DFT results

At the LDA level, PbGe₂SeTe₂ (I4/mmm) shows a volume per atom of 26.1 Å^3/atom.
At the PET-MAD-S 1.6 (machine-learned potential) level, AlB₃N₂P₂ (Pmm2) shows an E_f of -0.42 eV/atom.